DFT results

Task: estimate the rev-vdW-DF2//r2SCAN+rVV10 result for the etch step (*O)SiF3 + HF(g) + H2O(g) → *OH + H2O(g) + SiF4(g) (HF breaking the last Si-O back bond, with H2O as the proton's relay; once the site has reacted with 2 HF) on amorphous SiO2 with 1.4 free OH per nm² (at the Si that starts bonded to F at 1.56, F at 1.57, F at 1.58 and O at 1.59 Å, whose 1.59 Å bond breaks, 1.45 nm² cell) (remark: not checked against measurements; one patch of a glass that a learned potential made; one site of one small amorphous model; the surface is metastable, as it has a lower form).
Answer: co-adsorption energy of both molecules before reaction (negative if bound) -1.23 eV, reaction energy (from the separated reactants to the separated products) -0.03 eV, reaction energy (from the separated reactants to the adsorbed products, before desorption) -1.09 eV and desorption energy of both gaseous products 1.06 eV